Q: What does derived from the study of a defect (r²SCAN, against HSE06's band edges), and from the study of self-trapping (r²SCAN, with the carrier's self-interaction removed) give for monoclinic CaTi3O7 [P21/m]?
A: The energy change on substituting a proton for a hole is -1.57 eV.

Task: estimate the DFT (r2SCAN) result for monoclinic La9Gd3OCl34 [Pm].
Answer: V/N 26.6 Å³ per atom

Task: estimate the DFT (r2SCAN) result for ScPdB3 [Cmcm].
Answer: formation energy -0.62 eV per atom

Q: What does DFT (r2SCAN) give for orthorhombic YSn2Ge [Cmcm]?
A: The mass per unit volume is 6.73 g cm⁻³, the formation energy with respect to competing phases is 30 meV/atom, the atomization energy per atom is 4.11 eV per atom and the DOS at E_F is 0.33 per eV per atom.